First-principles data

compound	space group	case	functional	result
TiMoCN	R3m	-	revTPSS	density of electronic states g(E) within roughly 0.2 eV on either side of the Fermi level 0.390 states/eV per atom; Fermi-surface average of v$_F$ 5.259 10⁵ m/s
A15 V3Ge	Pm-3n	on the lattice of V3Si	MS2	density of electronic states g(E) within roughly 0.2 eV on either side of the Fermi level 1.319 states/eV per atom; spin polarisation near the Fermi level -14.12 %; largest single-site spin moment (m$_{max}$) 0.113 μB
Co$_2$P	Fm$\bar{3}$m	-	PBE	density of electronic states g(E) within roughly 0.2 eV on either side of the Fermi level 0.505 states/eV per atom; Fermi-surface average of v$_F$ 5.040 10⁵ m/s
VRuSi	F-43m	on the lattice of VNiSi	vdW-DF2	density of electronic states g(E) within roughly 0.2 eV on either side of the Fermi level 1.309 states/eV per atom; Fermi-surface average of v$_F$ 2.621 10⁵ m/s
Sn$_2$Cu$_5$Ag	Pm	-	PBEsol	density of electronic states g(E) within roughly 0.2 eV on either side of the Fermi level 0.265 states/eV per atom
TiHfN$_2$	P4/mmm	-	LDA	density of electronic states g(E) within roughly 0.2 eV on either side of the Fermi level 0.382 states/eV per atom; Fermi-surface average of v$_F$ 7.778 10⁵ m/s; Hill shear modulus 191.1 GPa; Young's modulus (Voigt–Reuss–Hill average) 475.0 GPa; single-crystal elastic constant C11 554.5 GPa; single-crystal elastic constant C12 253.7 GPa
AlP	P63/mmc	-	PBEsol	density of electronic states g(E) within roughly 0.2 eV on either side of the Fermi level 0.163 states/eV per atom; Fermi-surface average of v$_F$ 4.268 10⁵ m/s; energy relative to zinc blende 260.1 meV/atom
TaZrCN	P3m1	under biaxial strain of -1.5% in the (0001) plane	PBE	density of electronic states g(E) within roughly 0.2 eV on either side of the Fermi level 0.235 states/eV per atom; Fermi-surface average of v$_F$ 5.333 10⁵ m/s; strain-induced change in total energy 10.48 meV/atom; ⟨σ$_∥$⟩ (tension positive) -9.482 GPa
In3AlP3Bi	Amm2	-	PBE	density of electronic states g(E) within roughly 0.2 eV on either side of the Fermi level 0.201 states/eV per atom
MoW$_2$TaN$_4$	P$\bar{3}$m1	under biaxial strain of -1.6% in the (0001) plane	optB88-vdW	density of electronic states g(E) within roughly 0.2 eV on either side of the Fermi level 0.413 states/eV per atom
Al$_3$Pd$_3$Sc$_2$	P$\bar{4}$m2	-	r²SCAN	density of electronic states g(E) within roughly 0.2 eV on either side of the Fermi level 0.684 states/eV per atom
Br2N2NbW	P-6m2	-	r²SCAN	density of electronic states g(E) within roughly 0.2 eV on either side of the Fermi level 0.693 states/eV per atom
Ni$_2$Sr$_3$O$_5$	Immm	under biaxial strain of +2.4% in the (100) plane	PBE	density of electronic states g(E) within roughly 0.2 eV on either side of the Fermi level 0.534 states/eV per atom; spin polarisation near the Fermi level -63.16 %; largest single-site spin moment (m$_{max}$) 0.349 μB; strain-induced change in total energy 11.98 meV/atom; ⟨σ$_∥$⟩ (tension positive) 5.463 GPa
Mo$_7$Ta	C2/m	at 4 gigapascals	PBE	density of electronic states g(E) within roughly 0.2 eV on either side of the Fermi level 0.552 states/eV per atom
MoSi2-type Pd$_2$Hf	-	under biaxial strain of +2.4% in the (001) plane	r²SCAN	density of electronic states g(E) within roughly 0.2 eV on either side of the Fermi level 0.551 states/eV per atom; Fermi-surface average of v$_F$ 4.445 10⁵ m/s; strain-induced change in total energy 15.30 meV/atom; ⟨σ$_∥$⟩ (tension positive) 5.944 GPa
GaCuOTe	P3m1	-	PBE	density of electronic states g(E) within roughly 0.2 eV on either side of the Fermi level 0.488 states/eV per atom; Fermi-surface average of v$_F$ 4.371 10⁵ m/s